Computed values

- monoclinic HfO₂, iron interstitial (Feᵢ), charge +1, spin 3/2, about Ci symmetry, nucleus: Hf with 7 O at 2.08 to 2.26 Å and 1 Fe at 2.48 Å, 2.48 Å from the atom with the most spin, mean of 2 alike: PBEsol on HSE06 geometries (remark: hardly checked against measurements for such a metal; the isotropic part lacks core polarization) ¹⁷⁷Hf Fermi contact hyperfine interaction -4.72 MHz, dipolar ¹⁷⁷Hf hyperfine coupling constant T (A∥ = a_iso + 2T) -0.39 MHz